{"formula": "cubic perovskite CaNbO3", "sg": "Pm-3m", "xc": "LDA", "bulk modulus K [GPa]": 207}
{"formula": "BaZrPb6", "sg": "P4/mmm", "xc": "PET-OMat-S (machine-learned potential)", "bulk modulus K [GPa]": 37}
{"formula": "GeCS4", "sg": "I-4", "xc": "MACE-MPA-0 (machine-learned potential)", "bulk modulus K [GPa]": 31}
{"formula": "HgZn2STe2", "sg": "P3m1", "xc": "Stillinger-Weber (force field)", "bulk modulus K [GPa]": 68}